compound, space group, method, result
RbLiZnS2, C2/c, r²SCAN, formation energy per atom -1.3 eV/atom
half-Heusler LiAlGe, -, LDA, Poisson's ratio ν_H in the Hill approximation 0.169; longitudinal sound velocity v_l (polycrystalline) 6.312 km/s; polycrystalline transverse sound velocity 3.983 km/s; Debye temperature derived from elastic moduli 505.3 K